First-principles data

rutile TiO2 [P42/mnm], Al on Ti's site next to F on O's site, charge +1, spin 1/2, about C1 symmetry, nucleus: Al with 5 O at 1.85 to 1.94 Å and 1 F at 1.92 Å, part of the defect, 1.94 Å from the atom with the most spin by HSE06 (remark: the sign means little, as η is near 1) => quadrupole coupling eQVzz/h of ²⁷Al 3.76 MHz, field-gradient asymmetry η 0.97
α-alumina [#167], Ca_Al, charge 0, spin 1/2, about C1 symmetry, nucleus: Al with 6 O at 1.80 to 2.03 Å, 1.96 Å from the atom with the most spin by r2SCAN on HSE06 geometries => quadrupole coupling eQVzz/h of ²⁷Al 4.87 MHz, net spin on the atom (in its Voronoi cell) -0.006 electrons
wurtzite aluminum nitride [#186], nearest-neighbor Li_Al–Sc_Al pair, charge 0, spin 1, about Cs symmetry, nucleus: Al with 4 N at 1.87 to 1.89 Å, 1.89 Å from the atom with the most spin, mean of 2 alike by HSE06 => quadrupole coupling eQVzz/h of ²⁷Al 3.64 MHz, field-gradient asymmetry η 0.65, net spin on the atom (in its Voronoi cell) -0.002 electrons, net s spin on the atom (in its PAW sphere) -0.003 electrons, net p spin on the atom (in its PAW sphere) -0.005 electrons, net d spin on the atom (in its PAW sphere) 0.004 electrons
rutile germanium dioxide [#136], nearest-neighbor Al_Ge–Al_Ge pair, charge -1, spin 1/2, about Cs symmetry, nucleus: Al with 6 O at 1.84 to 1.97 Å, part of the defect, 1.97 Å from the atom with the most spin by r2SCAN on HSE06 geometries => quadrupole coupling eQVzz/h of ²⁷Al -4.03 MHz, net spin on the atom (in its Voronoi cell) -0.006 electrons
ferroelectric orthorhombic hafnium oxide, nearest-neighbor Al_Hf–N_O pair, charge +1, spin 1/2, on the O site with 3 Hf at a mean 2.10 Å, about C1 symmetry, nucleus: Al with 4 O at 1.81 to 2.02 Å and 1 N at 1.93 Å, part of the defect, 1.93 Å from the atom with the most spin by HSE06 (remark: the electron may be partly the host's own) => quadrupole coupling eQVzz/h of ²⁷Al -10.3 MHz, field-gradient asymmetry η 0.53, net spin on the atom (in its Voronoi cell) -0.004 electrons, net s spin on the atom (in its PAW sphere) -0.004 electrons, net p spin on the atom (in its PAW sphere) -0.004 electrons, net d spin on the atom (in its PAW sphere) 0.001 electrons
diamond cubic silicon [#227], nearest-neighbor Al_Si–Te_Si pair, charge 0, spin 1/2, about C3v symmetry, nucleus: Al with 3 Si at 2.40 Å and 1 Te at 2.69 Å, part of the defect, 4.27 Å from the atom with the most spin by r2SCAN on HSE06 geometries (remark: the cell is far too small for this state) => quadrupole coupling eQVzz/h of ²⁷Al 19.3 MHz, net spin on the atom (in its Voronoi cell) 0.015 electrons
α-quartz SiO2 [P3221], Al on Si's site next to Zr on Si's site, charge 0, spin 1/2, about C1 symmetry, nucleus: Al with 4 O at 1.69 to 1.80 Å, part of the defect, 1.8 Å from the atom with the most spin by HSE06 (remark: HSE06, which gave the structure, may spread the hole too far) => quadrupole coupling eQVzz/h of ²⁷Al 15.0 MHz, field-gradient asymmetry η 0.58, net spin on the atom (in its Voronoi cell) -0.012 electrons, net s spin on the atom (in its PAW sphere) -0.003 electrons, net p spin on the atom (in its PAW sphere) -0.007 electrons, net d spin on the atom (in its PAW sphere) -0.003 electrons